First-principles data

With r²SCAN shifted to the HSE06 gap, we obtain for RbKFe$_4$S$_6$ (Amm2, #38) a n (E ∥ a, λ = 589 nm) of 2.96, a refractive index along the b axis at 589 nm of 2.87 and a n (E ∥ c, λ = 589 nm) of 2.34.
With r²SCAN+rVV10 shifted to the HSE06 gap, we obtain for TlPuTe$_2$ (R-3m, #166) an ordinary-ray index of refraction at a wavelength of 589 nm of 3.54 and a n (E ∥ c, λ = 589 nm) of 3.07.
Calculations on PbGa$_2$Br$_8$ (C2/m, #12) with r²SCAN shifted to the HSE06 gap + spin-orbit coupling yield a refractive index along the b axis at 589 nm of 1.93, a refractive index at 24° from [001] at a wavelength of 589 nm of 2.02 and a principal refractive index at 589 nm (17° from a) of 2.06.
Calculations on SrWON$_2$ (Pca2$_1$, #29) with r²SCAN shifted to the HSE06 gap yield a n (E ∥ a, λ = 589 nm) of 3.46, a refractive index along the b axis at 589 nm of 2.92 and a n (E ∥ c, λ = 589 nm) of 2.82.
Calculations on KHf(CO$_3$)(PO$_4$) (P2$_1$, #4) with r²SCAN shifted to the HSE06 gap yield a refractive index along the b axis at 589 nm of 1.55, a principal refractive index at 589 nm (14° from a) of 1.59 and a refractive index at 21° from [001] at a wavelength of 589 nm of 1.66.
Calculations on K$_3$PmDy$_2$Se$_6$ (C2/m, #12) with r²SCAN+rVV10 shifted to the HSE06 gap yield a refractive index along c* at a wavelength of 589 nm of 2.31, a refractive index along the b axis at 589 nm of 2.49 and a n (E ∥ a, λ = 589 nm) of 2.49.
Calculations on RbKPb$_2$Cl$_6$ (Amm2, #38) with r²SCAN+rVV10 shifted to the HSE06 gap yield a n (E ∥ a, λ = 589 nm) of 1.99, a refractive index along the b axis at 589 nm of 1.93 and a n (E ∥ c, λ = 589 nm) of 1.93.
With r²SCAN+rVV10 shifted to the HSE06 gap, we obtain for ClLi2RbTe (No. 107) an ordinary-ray index of refraction at a wavelength of 589 nm of 1.97 and a n (E ∥ c, λ = 589 nm) of 1.99.
Calculations on RbLiZrSe$_3$ (P2$_1$/m, #11) with r²SCAN+rVV10 shifted to the HSE06 gap yield a principal refractive index at 589 nm (21° from a) of 2.59, a refractive index at 41° from [001] at a wavelength of 589 nm of 2.88 and a refractive index along the b axis at 589 nm of 3.55.
With r²SCAN+rVV10 shifted to the HSE06 gap, we obtain for SrSnS$_2$ (Cm, #8) a refractive index at 43° from [001] at a wavelength of 589 nm of 3.39, a principal refractive index at 589 nm (38° from a) of 3.54 and a refractive index along the b axis at 589 nm of 3.95.
With r²SCAN shifted to the HSE06 gap, we obtain for SrCm$_2$F$_8$ (C2/m, #12) a refractive index at 26° from [001] at a wavelength of 589 nm of 1.58, a principal refractive index at 589 nm (13° from a) of 1.60 and a refractive index along the b axis at 589 nm of 1.61.
With r²SCAN+U+rVV10 shifted to the HSE06 gap, we obtain for RbMnSn$_2$Cl$_8$ (P-1, #2) a principal refractive index at 589 nm (24° from a) of 1.96, a refractive index at 37° from [001] at a wavelength of 589 nm of 2.02 and a refractive index at 589 nm in a direction 26° from the b axis of 2.30.